First-principles data

formula, symmetry, system, functional, remark, formation energy [eV]
trigonal GeSi8C3, P3m1, "neutral silicon vacancy (V_{Si}) (site 3 of 8), 36-atom cell, from the pure elements", PBE+D3(BJ), doubtful: it includes the strain energy of another functional's geometry, -0.37
Ga4In2SeS5, -, "neutral sulfur vacancy (V_{S}) (site 1 of 5) in a sheet, 36-atom cell, from the pure elements", PBE+D3, doubtful: it includes the strain energy of another functional's geometry, 3.23
trigonal AlInN2, P3m1, "neutral nitrogen vacancy (V_{N}) (site 1 of 8), 48-atom cell, from the pure elements", MACE-MPA-0 (machine-learned potential), -, 4.54
trigonal PtSnSSe3, P3m1, "neutral tin on the platinum site (Sn_{Pt}), 24-atom cell, from the pure elements", PET-OMat-S (machine-learned potential), doubtful: it includes the strain energy of another functional's geometry, 0.52
MgCr2O4, I41/amd, "neutral Cr-on-Mg antisite, 28-atom cell, from the pure elements", PBE, doubtful, 3.46
hexagonal MoAsI, P6_3mc, "neutral molybdenum on the iodine site (Mo_{I}), 24-atom cell, from the pure elements", PET-MAD-S 1.6 (machine-learned potential), doubtful: it includes the strain energy of another functional's geometry, 3.51
hexagonal InScO3, P6_3/mmc, "neutral scandium vacancy (V_{Sc}), 30-atom cell, from the pure elements", PBEsol, doubtful, 13.88
Ga2Al2AsSb3, R3m, "neutral Sb vacancy (site 3 of 3), 32-atom cell, from the pure elements", PET-OMat-S (machine-learned potential), -, 2.91
orthorhombic Pb2ScTaO6 (lead scandium tantalate), Amm2, "neutral tantalum on the lead site (Ta_{Pb}), 30-atom cell, from the pure elements", r2SCAN, doubtful: it includes the strain energy of another functional's geometry, 1.45
rhombohedral Al2GaInO6, R3, "neutral native oxygen interstitial (O_{i}), 40-atom cell, from the pure elements", r2SCAN, doubtful: it includes the strain energy of another functional's geometry, 2.62
monoclinic Sn2Si3Ge5, Cm, "neutral silicon vacancy (V_{Si}) (site 1 of 2), 30-atom cell, from the pure elements", WC, doubtful: it includes the strain energy of another functional's geometry, 2.09
hexagonal Hf5Si3, P6_3/mcm, "neutral hafnium vacancy (V_{Hf}) (15-fold site), 32-atom cell, Si-rich", PBE, -, 2.39
cubic Mo2WTa, Fm-3m, "neutral molybdenum vacancy (V_{Mo}), 32-atom cell, from the pure elements", PBEsol, doubtful, 3.71
monoclinic Ti2ZrPb3O9, Pm, "neutral zirconium on the titanium site (Zr_{Ti}) (5-fold site), 30-atom cell, from the pure elements", LAK, doubtful: it includes the strain energy of another functional's geometry, -0.60
tetragonal MoWO6, P4/n, "neutral tungsten vacancy (V_{W}), 32-atom cell, from the pure elements", PBEsol, -, 16.83
tetragonal K5Te3, I4/m, "neutral potassium vacancy (V_{K}) (15-fold site), 32-atom cell, K-rich", PBE, -, 2.34